DFT results

Fr₂LiSbCl₆ (space group Fm3̄m)
functional: r2SCAN+rVV10
electric field gradient Vzz at Fr: 0.00 ×10²¹ V/m²
electric field gradient Vzz at Li: 0.00 ×10²¹ V/m²
electric field gradient Vzz at Sb: 0.00 ×10²¹ V/m²
electric field gradient Vzz at Cl: 11.4 ×10²¹ V/m²
electric field gradient asymmetry η at the chlorine nucleus: 0.00
magnitude of CQ(Cl): 22.5 MHz

FeZn₂Ga (space group I4/mmm)
functional: r2SCAN
electric field gradient Vzz at Ga: 8.41 ×10²¹ V/m²
electric field gradient asymmetry η at the gallium nucleus: 0.00
magnitude of CQ(Ga): 34.8 MHz
highest Ga NQR frequency: 17.4 MHz